First-principles data

At the HISS level, O-deficient site (V_O) with added S close to the a-Al2O3/a-InGaZnO4 interface (0.4 Å into the amorphous Al2O3 from interface 2) (remark: one site in one model; a metastable level in HSE06; a nearby site is lower; a lower state of another sort isn't counted; includes a wider rearrangement of the stack; the same calculation in HSE06 missed its lab check) shows a +1/0 CTL referenced to the VBM of amorphous InGaZnO4 of 1.60 eV.

According to TASK, N_O with an additional F near the a-SiO2/a-InGaZnO4 interface, model 2 (3.5 Å into the amorphous InGaZnO4 from interface 1) (remark: one site in one model; a metastable level in HSE06; includes a wider rearrangement of the stack; an unsure charge correction; the same calculation in HSE06 missed its lab check) has a +2/+1 CTL referenced to the VBM of amorphous InGaZnO4 of 1.09 eV.

At the TASK level, Sn on Ga's site with added H near the interface of amorphous HfO2 on amorphous InGaZnO4 (6.2 Å into the amorphous InGaZnO4 from interface 1) (remark: one site in one model; a metastable level in HSE06; the glass itself may hold the carrier; the same calculation in HSE06 missed its lab check) shows a +1/0 CTL referenced to the VBM of amorphous InGaZnO4 of 1.54 eV.